Q: What does transition-state theory on r2SCAN+rVV10 give for the reaction O-H* + Mo(NtBu)2(NMe2)2 → O-Mo(NtBu)2(NMe2)* + HNMe2 (Mo(NtBu)2(NMe2)2 = bis(tert-butylimido)bis(dimethylamido)molybdenum) at a full inhibitor layer of trimethoxy(propyl)silane (bound by Si(nPr)(OMe)3 + H* → SiC5H13O2* + CH4O; 2.8 per nm²), less one molecule per cell, on amorphous SiO2 with 4.1 OH per nm² (1.45 nm² cell, gas at 10 Pa) (remark: not checked against measurements; one patch of a glass that a learned potential made; the slab has a lower form; with estimated vibrations)?
A: The common logarithm of k_des in s⁻¹ for the volatile product at 250 °C is 9.9 and the log10 of the reaction probability at 250 °C is -9.0.

Q: What does transition-state theory on r2SCAN+rVV10 give for the reaction C2H5O* + H* → EtOH at a full inhibitor layer of ethanol (bound by EtOH + OH* → C2H5O* + H2O; 5.4 per nm²) on amorphous Al2O3 with 7.2 OH per nm² (1.11 nm² cell) (remark: this method missed its lab check on layers' densities and losses; one patch of a glass that a learned potential made; the slab has a lower form)?
A: The common logarithm of k_des in s⁻¹ for the volatile product at 250 °C is 9.8.

Task: estimate the transition-state theory on r2SCAN+rVV10 result for the reaction N-H* + HfCl4 → N-HfCl3* + HCl at a full inhibitor layer of 2,2,6,6-tetramethyl-3,5-heptanedione (enol) (bound by Hthd + NH2* → C11H19O2* + NH3; 1.7 per nm²), less one molecule per cell, on non-crystalline Si3N4 with 4.3 surface NH2 and 4.3 surface NH per square nanometer (1.16 nm² periodic slab, gas held at 10 Pa) (remark: not checked against measurements; its edge-sharing tetrahedra may be unusually reactive; one patch of a glass that a learned potential made; the reference layer relaxed to a lower form; the slab has a lower form; with estimated vibrations).
Answer: common logarithm of k_des in s⁻¹ for the volatile product at 250 °C 12.2 and log10 of the reaction probability at 250 °C 0.0

Task: estimate the transition-state theory on optB88-vdW//r2SCAN+rVV10 result for the reaction O-H* + Ru(EtCp)2 → O-Ru(EtCp)* + EtCpH (Ru(EtCp)2 = bis(ethylcyclopentadienyl)ruthenium) at a full inhibitor layer of butylphosphonic acid (bound by BuPO3H2 + OH* → PC4H10O3* + H2O; 3.3 per nm²), less one molecule per cell, on amorphous HfO2 with 6.7 OH per nm² (1.19 nm² cell, gas at 10 Pa) (remark: not checked against measurements; one patch of a glass that a learned potential made; with estimated vibrations).
Answer: common logarithm of k_des in s⁻¹ for the volatile product at 250 °C 12.4

Q: What does transition-state theory on r2SCAN+rVV10 give for the reaction O-H* + HfCl4 → O-HfCl3* + HCl at a full inhibitor layer of acetylacetone (enol) (bound by Hacac + OH* → C5H7O2* + H2O; 2.0 per nm²) on non-crystalline TiO2 with 4.1 surface OH groups per square nanometer (1.46 nm² periodic slab, gas held at 10 Pa) (remark: not checked against measurements; one patch of a glass that a learned potential made; with estimated vibrations)?
A: The common logarithm of k_des in s⁻¹ for the volatile product at 250 °C is 11.7 and the log10 of the reaction probability at 250 °C is 0.0.

Q: What does transition-state theory on r2SCAN+rVV10 give for the reaction C6H9* + H2O → hexyne + OH* at a full inhibitor layer of 3-hexyne (bound by hexyne → C6H9* + ½ H2; 3.3 per nm²) on bare Mo(110) surface (1.54 nm² periodic slab, gas held at 10 Pa) (remark: this method missed its lab check on layers' densities and losses)?
A: The common logarithm of k_des in s⁻¹ for the volatile product at 250 °C is -1.1 and the log10 of the reaction probability at 250 °C is -8.5.

Q: What does transition-state theory on r2SCAN+rVV10 give for the reaction [C5H6O2]H* + Hf(MeCp)2Me(OMe) → [C5H6O2]Hf(MeCp)2(OMe)* + CH4 (Hf(MeCp)2Me(OMe) = methoxo(methyl)bis(methylcyclopentadienyl)hafnium) at a full inhibitor layer of acetylacetone (enol) (bound by Hacac → C5H7O2* + ½ H2; 2.5 per nm²) on bare Ru(0001) surface (1.57 nm² periodic slab, gas held at 10 Pa) (remark: not checked against measurements; with estimated vibrations)?
A: The common logarithm of k_des in s⁻¹ for the volatile product at 250 °C is 12.4 and the log10 of the reaction probability at 250 °C is -11.0.

Task: estimate the transition-state theory on HSE06-D3(BJ)//r2SCAN+rVV10 result for the reaction Cl* + SiHCl3 → H* + SiCl4 on 2×1-reconstructed Si(100) with both atoms of each dimer terminated by one Cl apiece (1.18 nm² periodic slab, gas held at 10 Pa) (remark: not checked against measurements).
Answer: common logarithm of k_des in s⁻¹ for the volatile product at 250 °C 12.6

Q: What does transition-state theory on r2SCAN+rVV10 give for the reaction C4H4N* + H2 → pyrrole + H* at a full inhibitor layer of pyrrole (bound by pyrrole → C4H4N* + ½ H2; 4.0 per nm²) on bare Cu(111) (1.48 nm² cell, gas at 10 Pa) (remark: this method missed its lab check on layers' densities and losses)?
A: The common logarithm of k_des in s⁻¹ for the volatile product at 250 °C is 7.9 and the log10 of the reaction probability at 250 °C is -9.7.